DFT results

r2SCAN+D3(BJ) predicts that Li3RhO4 (Cmmm) (+2% biaxial strain in the (010) plane, other dimensions held) has a computed E_g of 0.87 eV. HSE06 predicts that defect chalcopyrite ZnGa₂S₄ (I4̄, tetragonal) has a computed E_g of 3.59 eV. HSE06 gives NaNb₃O₈ (C2/c, monoclinic) an E_f of -2.69 eV/atom. TPSS gives VB₄ (C2/m, monoclinic) a computed E_g of 0.00 eV. mTASK predicts that Mg₃RhGa₂ (Immm, orthorhombic) (uniaxial [100] strain of +1%) has a density of electronic states g(E) within roughly 0.2 eV on either side of the Fermi level of 0.399 states/eV per atom. r2SCAN+SOC gives TaNbGe2Si2 (C2/m) an E_f of -0.28 eV/atom. HSE06 gives BaPb₃O₄ (I4mm, tetragonal) (uniaxial [100] strain of -0.75%) a computed min. direct gap of 3.260 eV. HSE06 predicts that WCu2Ni (Pmmm) has a volume per atom of 12.5 Å3/atom. r2SCAN predicts that Rb₂PbZn₂S₄ (C2/m, monoclinic) has a total (electronic + ionic) dielectric constant of 16.6. vdW-DF2 predicts that KYSeS (C2/m, monoclinic) has a computed E_g of 2.14 eV. LDA (VWN) gives GeSiC2 (P-6m2) (-1% uniaxial strain along [11-20]) a computed E_g of 1.54 eV. PBEsol predicts that LaPdGa₃ (I4mm, tetragonal) has a C33 of 138.7 GPa, a C44 of 43.34 GPa, a ν_VRH of 0.314, a speed of sound (longitudinal, polycrystalline) of 4.336 km/s, a v_t (polycrystal) of 2.256 km/s and a Θ_D (elastic) of 279.1 K. r2SCAN gives NbAlN₂ (P3m1, trigonal) a product of resistivity and electron mean free path in the ab plane of 17.90 10⁻¹⁶ Ω m² and a c-axis resistivity scaling figure of merit (ρ_0λ) of 14.00 10⁻¹⁶ Ω m². PET-OMat-S (machine-learned potential) predicts that Cd₂SiGeP₂Bi₂ (C2, monoclinic) has a volume per atom of 28.3 Å3/atom. PBEsol gives ruarsite (RuAsS) (P21/c) a lowest optical-branch frequency at the BZ center (negative for an imaginary mode) of 138.5 1/cm. r2SCAN predicts that In2Al3P5 (I-4m2) has a volume per atom of 22.4 Å3/atom.